The 19 O atoms (those within 4 Å of the defect) at an O vacancy with one H 2.9 Å away (charge -1; as H on metal; the missing O was bonded to 2 In, 1 Ga and 1 Zn; the metals nearest to the vacant site are In at 1.4 Å, Ga at 1.7 Å, In at 2.5 Å, Zn at 2.5 Å and In at 3.6 Å) in amorphous oxide with a metal composition of In:Ga:Zn = 3:1:1 was studied in r²SCAN (remark: not checked against measurements; a learned potential made the glass; metals trap two of the electrons, and in HSE06 such forms are almost never as stable as charge +1; without the cell's charged background, about 0.2 eV higher per unit of positive charge), where its mean initial-state O 1s binding-energy shift (relative to the same atoms without the defect) equals -0.02 eV.